amorphous Ti55Ta45 oxide by r²SCAN with HSE06's shift (remark: a learned potential made the glass) => theoretical Tauc gap 4.25 eV, refractive index at 633 nm 2.238
a-Si₀.₇₅Al₀.₁₉B₀.₀₆O₀.₅N₀.₉₂ by r²SCAN+rVV10 (remark: a learned potential made the glass) => density 2.945 g/cm³, Young's modulus 192 GPa, mean coordination of the cations 4.02, mean bond length 1.729 Å, formation energy -1.67 eV/atom
a-ZrO₂–La₂O₃–SiO₂ (74.3 mol% ZrO₂, 9.3 mol% La₂O₃, 16.4 mol% SiO₂) by r2SCAN (remark: a learned potential made the glass) => static dielectric constant 21.8
a-Si₀.₇₄Sc₀.₂₆O₁.₆₃N₀.₁₆ by r2SCAN (remark: a learned potential made the glass) => theoretical gap with tail states 3.65 eV
a-TiO₂–Ta₂O₅–Nb₂O₅ (64.9 mol% TiO₂, 26.4 mol% Ta₂O₅, 8.8 mol% Nb₂O₅) by r²SCAN with HSE06's shift (remark: a learned potential made the glass) => theoretical Tauc gap 4.22 eV, refractive index at 633 nm 2.262
a-C₈H₄₇Si₄₅ (ρ = 2.000 g/cm³) by r²SCAN+rVV10 (remark: a learned potential made the glass) => Young's modulus 71.7 GPa, mean coordination 4.04, mean bond length 2.293 Å, formation energy 0.100 eV/atom, pressure 5.9 GPa
a-HfO₂–Nb₂O₅ (78.8 mol% HfO₂, 21.2 mol% Nb₂O₅) by r²SCAN with HSE06's shift (remark: a learned potential made the glass) => theoretical Tauc gap 4.31 eV, refractive index at 633 nm 2.184
amorphous Al57Si43 oxide by a learned potential => density 2.573 g/cm³, number density 76.63 atoms/nm³, mean coordination of the cations 4.201
a-Te₇₈Ge₂₂ by r²SCAN+D3 (remark: a learned potential made the glass) => theoretical gap without tail states 0.94 eV
a-Ta₂O₅–Bi₂O₃–TiO₂–HfO₂ (47.2 mol% Ta₂O₅, 15.4 mol% Bi₂O₃, 26 mol% TiO₂, 11.4 mol% HfO₂) by r²SCAN with HSE06's shift (remark: a learned potential made the glass) => theoretical Tauc gap 4.20 eV, refractive index at 633 nm 2.242
a-Al₂O₃-HfO₂ (molar ratio 69.5:30.5) by r²SCAN+rVV10 (remark: a learned potential made the glass) => density 4.641 g/cm³, Young's modulus 166 GPa, mean coordination of the cations 4.96, mean bond length 1.882 Å, formation energy -3.33 eV/atom
amorphous Zn35In26Si26Hf13 oxide by r²SCAN+rVV10 (remark: a learned potential made the glass) => density 5.706 g/cm³, Young's modulus 98.1 GPa, mean coordination of the cations 4.85, mean bond length 1.985 Å, formation energy -2.38 eV/atom
amorphous In66Ga24Sn10 oxide by r²SCAN with HSE06's shift (remark: a learned potential made the glass) => refractive index at 633 nm 2.093
amorphous Ge14Te64S22 by r²SCAN+rVV10 (remark: a learned potential made the glass) => density 4.851 g/cm³, Young's modulus 17.0 GPa, mean coordination 2.36, mean bond length 2.584 Å, formation energy -0.0166 eV/atom
a-Te₅₀Ge₃₈In₁₂ by r²SCAN with HSE06's shift (remark: a learned potential made the glass) => refractive index at 1550 nm 4.616
amorphous In64Ga18Ge18 oxide by r2SCAN (remark: a learned potential made the glass) => static dielectric constant 13.8